PET-MAD-S 1.6 (machine-learned potential) gives Na2KBiF6 in Fm-3m, cubic a lowest zone-center optical phonon frequency (negative if imaginary) of -146.6 1/cm. SevenNet-l3i5 (machine-learned potential) gives CuPt-ordered Ga2PAs an average volume per atom of 22 Å³/atom. GGA-PBE predicts that IrPt3Ge2Si2 in Pm, monoclinic has a shortest bond length from Pt to its first coordination sphere of 2.394 Å and a d_max from Pt to its first coordination shell of 3.181 Å. PET-OMAD-S (machine-learned potential) predicts that Ge7Sn in Pmn21 has a ΔE_f of 0.0 eV/atom. GGA-PBE predicts that WMoO6 in Amm2, orthorhombic (remark: doubtful) has a total (electronic + ionic) dielectric constant of 118. GGA-PBEsol gives BaPbZr2O6 in I4mm, tetragonal (+1% uniaxial strain along [100]) a calculated E_g (direct) of 3.273 eV. GGA-PBE predicts that InSb in Pmmn, orthorhombic (-1% uniaxial strain along [010]) has an electronic density of states near the Fermi level (within about 0.2 eV) of 0.435 states/eV per atom, an average band velocity magnitude at E_F of 10.52 10⁵ m/s and an applied uniaxial stress (σ > 0 for tension) of -0.891 GPa. WC gives TiPtAl2 in Fm-3m, cubic (+1% uniaxial strain along [110]) an electronic density of states near the Fermi level (within about 0.2 eV) of 0.699 states/eV per atom, an average band velocity magnitude at E_F of 2.812 10⁵ m/s, a spin polarization P close to the Fermi level of 62.73 % and a maximum local spin moment of 1.430 μB. PET-MAD-S 1.6 (machine-learned potential) gives cubic AlP (-1.2% biaxial strain in the (110) plane) a total energy per atom referenced to zero strain of 3.288 meV per atom and an average in-plane stress (tensile positive) of -2.141 GPa. HSE predicts that Pt2NCl in P-4m2 (+1.6% biaxial strain in the (001) plane, other dimensions held) has a calculated E_g of 0.0 eV. HSE06@PBE predicts that c-BP has a calculated E_g of 2.0 eV. In the lab, BP (F-43m) shows a band gap of 2.0 eV (adamantine, 300 K). r²SCAN predicts that Sn3N4 in I-43d, cubic (at 15 GPa) has a calculated E_g of 1.4 eV. In experiments on Sn3N4 (γ, spinel, Fd-3m) at ambient pressure, the band gap is 1.6 eV (direct, approximate).